First-principles data

With r2SCAN meta-GGA, we obtain for a Ga atom (bonded to 4 O; 3.43 Å from the defect) at interstitial H (charge +1; as a hydroxyl; nearest metals Ga at 2.5 Å, Ga at 2.6 Å, Ga at 2.9 Å, Ga at 3.0 Å and Ga at 3.3 Å) in amorphous Ga$_{2}$O$_{3}$ (a-Ga$_{2}$O$_{3}$) (remark: such values missed their lab check; a learned potential made the glass) a ⁷¹Ga quadrupole coupling constant (C_Q) of -12.5 MHz and an EFG tensor asymmetry of 0.79.